{"formula": "rhombohedral Sb2Te3", "sg": "R-3m", "case": "interstitial O, with the pure elements as reservoirs", "xc": "HSE06", "remark": "an unsure finite-size correction; a lower state may be missing; not checked against measurements", "formation energy with the Fermi level at midgap [eV]": -0.79, "favoured charge state with the Fermi energy at the middle of the band gap [e]": -2, "E_form at the VBM (q = 0) [eV]": -0.48, "E_form at the VBM (q = -2) [eV]": -0.35}